Simulation summary

| formula | symmetry | system | theory | remark | result |
|---|---|---|---|---|---|
| SiCl2F_ad → SiClF_ad + Cl_ad on TiSi2(021) (C49 phase, Si termination, axes b > c > a) | - | - | harmonic transition-state theory on optB88-vdW//rev-vdW-DF2 | the same calculation in rev-vdW-DF2 missed its lab check on barriers; the barrier may be too low, as DFT didn't follow the whole path | lg(k_fwd/s⁻¹) at 200 °C 7.4; lg(k_fwd/s⁻¹) at 300 °C 8.3; lg(k_fwd/s⁻¹) at 400 °C 9.0; log10 of the reverse rate constant in s⁻¹ at 300 °C, per site at unit coverages 4.5 |
| gas-phase dissociative ionization e⁻ + Te(vinyl)Cl → Te(vinyl)⁺ + Cl + 2 e⁻ | - | - | ωB97M-V//ωB97X-D3(BJ) | not checked against measurements | thermochemical reaction threshold ΔE(0 K) 10.84 eV |
| a-HfO2/a-InGaZn4O7 interface with a nearby oxygen vacancy | - | 0.2 Å into the amorphous HfO2 from interface 1, total charge 0, reaction: the O vacancy + H2 → 2 H on its cations | r²SCAN+rVV10 | one path at one site in one model; more than one step, with one saddle converged; not checked against measurements | ΔETS vs. neutral site + H2(g) 0.77 eV |
| α-quartz SiO2 | - | complex of the fluorine interstitial and phosphorus on the silicon site, charge +1, C1 symmetry | RPBE at r²SCAN's lattice | - | ⟨d(P–O)⟩ over 4 O neighbors of the defect P 1.545 angstrom; fluorine–silicon bond distance in the defect center 1.678 angstrom |
| isolated system of one neutral sodium atom and one neutral platinum atom | - | lowest electronic state found, head-on collision, by centre-of-mass energy | scalar-relativistic r²SCAN | not checked against measurements | distance of closest approach r0 at E = 300 eV 0.764 angstrom; distance of closest approach r0 at E = 1000 eV 0.539 angstrom; distance of closest approach r0 at E = 3000 eV 0.371 angstrom |
| planar-constrained hexagonal h-GaN with 12.5% of the cations replaced by Zn and 4.17% by Mo | - | stress-free, one quasi-random Ga40Zn6Mo2N48 cell | r²SCAN+rVV10 | - | crystal volume per cation-sublattice site 22.51 Å³; c/a ratio 1.428 |
| polar o-ZrO2 (Pca2_1) with a cation sublattice that is 6.25% Mo and 3.12% vacant, the vacancies compensating the Mo | - | stress-free, one quasi-random Zr29Mo2O64 cell | DFT-HSE06 | not checked against measurements | calculated band gap Eg (counting any defect levels) 3.41 eV |
| TaN(001)/a-Al2O3/TaN(001) stack | - | N atom (bonded to 5 Ta at 2.18 to 2.29 Å; in the electrode's outer plane) in a stack | PBEsol ΔSCF on r²SCAN geometries | atoms' shifts narrowly missed their lab check; one small model of the interface; the stack has a lower, rebuilt form | EB(N 1s) relative to EF, calibrated to one measured peak 397.86 eV; N 1s CLS vs. mean BE inside the electrode -0.41 eV; initial-state N 1s CLS (vs. electrode interior average) -0.33 eV; final-state (screening) contribution to the N 1s binding-energy shift, referenced to the electrode-interior average -0.08 eV |
| complex of one oxygen vacancy and 2 hydrogen atoms near the a-HfO2/a-In3GaZn2O8 interface | - | 0.1 Å into the amorphous HfO2 from interface 1 | TASK | one site in one model; shallow levels aren't counted; the passivant doesn't stay bonded at the defect; a nearby site is lower; a lower state of another sort isn't counted | lowest-formation-energy charge state with the Fermi level at the valence band edge of amorphous In3GaZn2O8 4 e; q(EF = E_CBM), a-In3GaZn2O8 2 e |
| hydroxyl-covered α-Al2O3(0001) surface bearing 15.3 bridging OH groups nm⁻² | - | reaction O-H* + Hf(OtBu)4 → O-Hf(OtBu)3* + tBuOH (first ligand exchange), 1.37 nm² cell | rev-vdW-DF2//r²SCAN+rVV10 | r2SCAN+rVV10 missed its lab check on barriers | ΔE‡_overall, largest rise from any state to a subsequent one, desorption step included 0.46 eV |
| gas-phase dissociative electron attachment e⁻ + Hdmpd → (CH3)2CCHCCH2⁻ + CH3 | - | parent molecule: 2,4-dimethyl-1,3-pentadiene | CCSD(T)//ωB97X-D3(BJ) | not checked against measurements | thermochemical reaction threshold ΔE(0 K) 3.11 eV |
| Hf0.5Zr0.5O2 with the monoclinic P21/c structure and 6.25% cationic substitution by Si | - | clamped to the polar phase's (111) plane at -3% biaxial strain, in its own lowest orientation, one quasi-random Hf15Zr15Si2O64 cell | r²SCAN+rVV10 | not checked against measurements; the monoclinic phase is strongly distorted | pseudocubic short-axis length 5.006 angstrom; intermediate-length cell edge in the pseudocubic setting 5.128 angstrom; largest pseudocubic lattice parameter 5.336 angstrom |
| amorphous In-Ga-Zn oxide (In:Ga:Zn = 10:1:1) | - | O atom (bonded to 4 In; 3.11 Å from the defect) at an O vacancy (charge 0; the missing O was bonded to 4 In; nearest metals In at 1.7 Å, In at 2.3 Å, In at 2.6 Å, In at 2.7 Å and Ga at 3.4 Å) | HSE06 on r²SCAN geometries | such values missed their lab check; a learned potential made the glass; it may ionize in a larger cell | ¹⁷O NMR quadrupolar coupling parameter C_Q 3.62 MHz |
| 4H-SiC | P63mc, No. 186 | copper interstitial, 4H polytype, charge +1 | DFT-r2SCAN | - | avg. Bader charge (4 C sites, 2.0 Å from defect center) -2.63 e; avg. Bader charge (6 Si sites, 2.3 Å from defect center) 2.72 e; avg. Bader charge (5 C sites, 3.6 Å from defect center) -2.77 e |
| GaN(10-10) fully covered with Ga-NH2 and N-H groups (one NH2 per top Ga, one H per top N) | - | C atom (in C6H6N; bonded to H and 2 C; one of 5 alike) of the adsorbed product of the step NH2* + aniline → NHPh* + NH3, coverage 1.01 per nm² | PBEsol ΔSCF on r²SCAN+rVV10 geometries | its lab check passed, but had no case like this; the product may have lower forms | C 1s BE (vs. E_vac of the adsorbate-free surface, one-point calibration to experiment) 288.22 eV |
| Pt2CuIn | P4/mmm, No. 123 | (110) top surface, current along [001], single crystal with fully diffuse surfaces | r²SCAN + a Boltzmann size-effect model | not checked against measurements; its bulk resistivity comes from a calculation that missed its lab check | electrical resistivity as a 5 nm thin film at 295 K 12.7 μΩ-cm; electrical resistivity as a 10 nm thin film at 295 K 9.34 μΩ-cm; electrical resistivity as a 20 nm thin film at 295 K 7.38 μΩ-cm |
| hydroxylated monoclinic ZrO2(-111), with 4.5 bridging OH per nm² | - | reaction O-H* + RuCpEt(CO)2 → O-Ru(C5H5)(CO)2* + C2H6 (RuCpEt(CO)2 = dicarbonyl(cyclopentadienyl)(ethyl)ruthenium), 1.33 nm² cell, gas at 10 Pa | transition-state theory on optB88-vdW//r²SCAN+rVV10 | r2SCAN+rVV10 missed its lab check on sticking probabilities; the saddle may be that of another motion; with estimated vibrations | log10 of the rate constant from the adsorbed state in s⁻¹ at 250 °C -1.5 |
| an O vacancy with added 2 H near the interface of amorphous SiO2 on amorphous InGaZnO4 | - | 1.3 Å into the amorphous InGaZnO4 from interface 1 | DFT-HSE06 | one site in one model; a lower structure may be missing; the passivant doesn't stay bonded at the defect; includes a wider rearrangement of the stack; an unsure charge correction; not checked against measurements | energy gained by binding 2 separate interstitial H atoms from 6.0 Å into a-InGaZnO4 (positive if bound), EF at the top of the a-InGaZnO4 valence band -0.37 eV; Eb (positive = bound) vs. 2 isolated interstitial H atoms 6.0 Å into a-InGaZnO4, EF at midgap of a-InGaZnO4 -0.37 eV |
| wurtzite-type Al0.75Sc0.25N containing Si at 6.25% of cation sites and charge-balancing cation vacancies at 2.08% of cation sites | - | (0001) film at +3% biaxial strain, one quasi-random Al32Sc12Si3N48 cell | r²SCAN+rVV10 | - | effective CN of Al 3.9; average bond length of Al 1.919 angstrom; effective CN of Sc 4.2; average bond length of Sc 2.110 angstrom; effective CN of Si 3.8; average bond length of Si 1.785 angstrom |
| planar-constrained hexagonal h-Al0.75Sc0.25N with 2.08% of the cations replaced by Ca and 2.08% by Zr | - | stress-free, one quasi-random Al34Sc12ZrCaN48 cell | DFT-r2SCAN | not checked against measurements | unit-cell dimension a 3.422 angstrom; unit-cell parameter c 4.294 angstrom |
| a-InGaZnO (In:Ga:Zn = 1:1:4) | - | O atom (bonded to 1 In, 1 Ga and 1 Zn; 2.83 Å from the defect) at an O vacancy (charge +2; the missing O was bonded to 1 In and 3 Zn; nearest metals Zn at 2.4 Å, Zn at 2.4 Å, Zn at 2.4 Å, In at 2.6 Å and Zn at 3.1 Å) | DFT-r2SCAN | such values missed their lab check; a learned potential made the glass; includes a lasting rearrangement of the glass | ¹⁷O NMR quadrupolar coupling parameter C_Q 4.22 MHz; quadrupolar asymmetry parameter ηQ 0.52 |
| Σ21 (111) twist grain boundary in fcc Au | - | - | RPBE | the same calculation in r2SCAN missed its lab check; sensitive to the k-points | grain-boundary energy, γGB 0.135 J m-2 |
| alpha-GeSe | Pnma | interstitial C | r²SCAN+rVV10 with HSE06 band edges | a charge may not be stable; a lower state may be missing | (1+/2+) level relative to the valence band maximum 0.23 eV; (1+/2+) level's depth below the conduction band minimum 1.13 eV |
| [VF3(OH)(H2O)2] dissolved in water | - | distorted octahedral, doublet | ωB97M-V/SMD//B3LYP-D4 with no outer waters | - | smallest V–F Wiberg bond index (WBI) 0.71; maximum V–F Wiberg bond index 0.73; bond order between vanadium and coordinated OH⁻ from Wiberg analysis 0.98; lowest V–H2O bond order (Wiberg) 0.21; largest Wiberg index between vanadium and any aqua ligand 0.26 |
| initially bare Si0.5Ge0.5(100), with buckled dimers (p(2×2)), after adsorbing 6.5 HF per nm² | - | 1.23 nm² cell | r²SCAN+rVV10 | a rebuilt layer, which a real surface needn't reach; one random arrangement of the alloy | avg. Bader partial charge prior to modification, surface Si binding 1 added H 0.14 e; pre-modification mean length of intact back-bonds to Ge and Si at surface Si sites that receive 1 added H 2.384 angstrom; mean bond length of the unbroken Si–Ge and Si–Si backbonds after surface modification (surface Si bound to 1 of the added H atoms) 2.359 angstrom |
| the reaction COOH* → CO* + OH* on Ru(10-11) | - | - | rev-vdW-DF2 | not checked against measurements | reaction energy with each species adsorbed separately -1.00 eV |
| clean (100) surface of TiN | - | surface N atom (bonded to 5 Ti, and to Ru of the adsorbate; 0.2 Å below the adsorbate-free surface's top heavy atom) beside the adsorbed product of the step RuCp2 → Ru(C5H5)* + C5H5*, coverage 0.86 per nm² | RPBE ΔSCF on r²SCAN+rVV10 geometries | its lab check passed, but had no case like this; the product may have lower forms | EB(N 1s) (EF = 0, calibrated to one experimental line) 397.71 eV; EB(N 1s) − EB(substrate N 1s) 0.49 eV |
| saddle point for the gas-phase Nb(CH3)3Cl2 + Si2H6 → NbH(CH3)2Cl2 + CH3SiH2SiH3 ligand-exchange reaction | - | singlet path | ωB97X-D3(BJ) | - | absolute value of the imaginary frequency 253 cm-1; Nb–Si distance for the extra bond between the two reactants 2.68 angstrom; Nb-Si MBO (additional reactant–reactant bond) 0.46; Nb–H distance for the extra bond between the two reactants 2.47 angstrom; Nb-H MBO (additional reactant–reactant bond) 0.12; overall charge on the first reactant's atoms by Hirshfeld (stockholder) partitioning -0.04 e |
| gas-phase dissociative electron attachment e⁻ + ZrH(NHMe)3 → Zr(NHMe)3⁻ + H | - | - | PBE0-D3(BJ)//ωB97X-D3(BJ) | not checked against measurements | thermochemical reaction threshold ΔE(0 K) 2.96 eV |
| a-InGaZnO (In:Ga:Zn = 5:1:6) | - | O atom (bonded to 2 In, 1 Ga and 1 Zn; 2.70 Å from the defect) at an O vacancy holding two H (charge 0; as two H on metals; the missing O was bonded to 3 In; nearest metals In at 2.0 Å, In at 2.4 Å, In at 2.5 Å, In at 2.6 Å and In at 3.1 Å) | LAK on r²SCAN geometries | such values missed their lab check; a learned potential made the glass; includes a lasting rearrangement of the glass | ¹⁷O NMR quadrupolar coupling parameter C_Q -2.61 MHz |
| amorphous In-Ga-Zn oxide (In:Ga:Zn = 4:1:1) | - | Ga atom (bonded to 4 O; 3.26 Å from the defect) at interstitial H (charge +1; as a hydroxyl; nearest metals In at 2.4 Å, In at 2.6 Å, In at 2.7 Å, Zn at 2.7 Å and In at 3.1 Å) | DFT-r2SCAN | not checked against measurements; a learned potential made the glass; without the cell's charged background, about 0.2 eV higher per unit of positive charge; with the core hole its sign may differ | Ga 1s BE shift (initial state only) vs. mean Ga BE of the defect-free film 0.44 eV; initial-state Ga 1s core-level shift (CLS) from the same atom's binding energy in the pristine structure 0.08 eV |
| gas-phase formation of SiH2ClSiCl3 and SiCl4 from SiH2Cl2 and Si2Cl6 by silylation | - | - | PBE0-D3(BJ)//ωB97X-D3(BJ) | not checked against measurements | enthalpy of activation at 298 K (singlet pathway, from separated reactants) 245.2 kJ mol⁻¹ |